Computed values

r²SCAN+rVV10 run on BuOH adsorbed on hydroxylated monoclinic HfO2(-111), with 2.3 terminal OH and 2.3 bridging OH per nm², molecular adsorption, coverage 0.76 nm⁻² finished: min. d(O–Hf), adsorbate O to surface Hf = 2.26 Å, shortest H-bond length, O-H···O, measured from the adsorbate's H to the acceptor O = 1.65 Å, largest adsorption-induced change in O-H bond length = 0.044 Å